Task: estimate the hybrid DFT (HSE06) result for a substitutional platinum impurity (PtGe) in diamond-cubic Ge in Fd-3m (at the measured lattice, charge -1, spin 1/2, about Cs symmetry, nucleus: Ge with 4 Ge at 2.45 to 2.49 Å, 3.85 Å from the atom with the most spin, mean of 2 alike) (remark: sensitive to the k-mesh).
Answer: net spin within the atom's Voronoi cell 0.018 electrons, local s-channel spin population (PAW-sphere projection) 0.003 electrons and Np↑ − Np↓ in the atom's PAW sphere 0.009 electrons

Q: What does r2SCAN ΔSCF on r2SCAN+rVV10 geometries give for a surface O atom (bonded to H and Al, and to Si of the adsorbate; donating an H bond to Cl; 0.2 Å above the adsorbate-free surface's top heavy atom) beside reacted SiH2Cl2 (split into ClH2Si (on O) and Cl (on Al)) on hydroxylated α-Al₂O₃(1-102) surface with 4.1 terminal and 4.1 bridging OH groups per nm² (adsorbed at a surface density of 0.82 × 10¹⁴ per cm²) (remark: its lab check passed, but had no case like this; other products may be lower)?
A: The O 1s core-level binding energy (CLBE, from the surface's pre-adsorption vacuum level, aligned to one measured peak) is 538.57 eV, the O 1s binding energy shift relative to the substrate peak is 2.75 eV, the initial-state part of BE(O 1s) − BE(substrate O 1s) is 2.35 eV and the final-state (screening) contribution to the O 1s binding energy shift from the substrate line is 0.40 eV.

Task: estimate the DD-RSH-CAM result for a titanium-on-silicon substitution (TiSi) in zircon (ZrSiO₄) (remark: this charge state isn't settled).
Answer: distance between Ti and its nearest neighbor O in the -2 charge state 1.92 angstrom and displacement of Ti from the lattice site in charge state -2 0.00 angstrom

Q: What does DFT (r2SCAN) give for Mg substituting for Si at the (113) twin boundary in C54 TiSi2 (substituting for Si 0.4 Å from the boundary plane, one solute atom per 0.72 nm², with a the shortest axis and c the longest) (remark: not checked against measurements; the solute relaxes over 1 Å off that site)?
A: The energy of the segregated solute minus that of the solute on a substitutional site in bulk TiSi₂ is -0.98 eV.

Task: estimate the r2SCAN+rVV10 result for Sc-substituted polar orthorhombic Hf₀.₅Zr₀.₅O₂ with Sc on 12.5% of cation sites and 3.12% of the O sites vacant to compensate it ((001) film, 0% biaxial strain, one Hf₁₄Zr₁₄Sc₄O₆₂ SQS).
Answer: average polar anion displacement relative to the fluorite structure 0.222 angstrom

Task: estimate the r2SCAN on r2SCAN+rVV10 geometries result for the reaction Si-H + NH3 → Si-NH2 + H2 of one molecule with one Si-H bond in silicon-rich hydrogenated amorphous silicon nitride (SiN:H) with 13% H (modelled as Si52N56H16) (at one 1.48 Å bond picked for a low transition state, with the attacked Si bonded to 1 H and 3 N, and the leaving H to 1 Si) (remark: the same calculation in r2SCAN+rVV10 missed its lab check on reaction energies; the glass is a bond-switching model).
Answer: reaction energy ΔE (from the isolated molecule and bare glass, byproduct released as gas, negative if favorable) -0.48 eV

Task: estimate the DFT (r2SCAN) result for an O atom (bonded to 2 Ga and 1 Zn; 3.91 Å from the defect) at an O vacancy (charge +2; the missing O was bonded to 2 In, 1 Ga and 1 Zn; nearest metals In at 2.3 Å, In at 2.5 Å, Ga at 2.5 Å, Zn at 2.5 Å and In at 3.3 Å) in amorphous In-Ga-Zn oxide (In:Ga:Zn = 1:2:1) (remark: such values missed their lab check; a learned potential made the glass).
Answer: oxygen-17 quadrupolar coupling C_Q 4.98 MHz and quadrupolar asymmetry parameter ηQ 0.41

Q: What does HSE06 ΔSCF on r2SCAN+rVV10 geometries give for a C atom (bonded to N and 2 C; C-N 1.35 Å, C-C 1.40 to 1.41 Å) of intact adsorbed benzotriazole on clean (101)-oriented anatase-type TiO₂ surface (adsorbed at a surface density of 0.86 × 10¹⁴ per cm²) (remark: not checked against measurements)?
A: The core-level C 1s binding-energy shift (relative to C bonded to N and 2 C in gaseous benzotriazole, 1.36, 1.39 and 1.41 Å from its heavy neighbours) is -0.25 eV.

Task: estimate the RPBE on rescaled r2SCAN geometries result for a suspended (110)-oriented film, 2.97 nm in thickness, of OsAl in Pm-3m (14-monolayer film, J ∥ [001], 300 K) (remark: not checked against measurements).
Answer: width-normalised ballistic conductance for a chemical potential shift of -0.2 eV 44.9 G₀/nm, width-normalised ballistic conductance for a chemical potential shift of -0.1 eV 44.3 G₀/nm, width-normalised ballistic conductance for a chemical potential shift of +0.1 eV 42.7 G₀/nm and width-normalised ballistic conductance for a chemical potential shift of +0.2 eV 38.1 G₀/nm

Q: What does r2SCAN on HSE06 geometries give for the niobium-nitrogen pair (Nb_Hf–Nᵢ) in monoclinic HfO₂ (charge +1, spin 1/2, about C1 symmetry, nucleus: O with 2 Hf at 2.06 Å and 1 Nb at 2.10 Å, 2.6 Å from the atom with the most spin) (remark: this charge is never the stable one; in a test radical the isotropic part was over 25% off the all-electron value)?
A: The ¹⁷O Fermi contact term is -9.08 MHz and the uniaxial hyperfine constant b of the oxygen-17 nucleus (A∥ = a + 2b) is -5.31 MHz.

Q: What does RPBE//r2SCAN+rVV10 give for the reaction O-H* + InMe3 → O-InMe2* + CH4 (first ligand exchange) on hydroxylated ZrO₂(001) of the monoclinic phase, with 7.5 bridging OH groups per nm² (simulation cell of area 1.07 nm²) (remark: r2SCAN+rVV10 missed its lab check on barriers)?
A: The ΔE‡ relative to the adsorbed reactants is 0.41 eV, the transition state energy ETS referenced to the non-interacting reactants is 0.66 eV, the reverse barrier height measured from the adsorbed product state is 1.63 eV and the overall barrier height including desorption, max(Ej − Ei) over all states i and later states j is 0.66 eV.

Q: What does r2SCAN on HSE06 geometries give for Si on Al's site next to Y on Al's site in wurtzite AlN in P63mc (charge 0, spin 1/2, about C1 symmetry, nucleus: N with 1 Si at 1.82 Å and 3 Al at 1.90 to 1.93 Å, 1.82 Å from the atom with the most spin)?
A: The ¹⁴N nuclear quadrupole coupling constant is 1.04 MHz and the net spin within the atom's Voronoi cell is 0.062 electrons.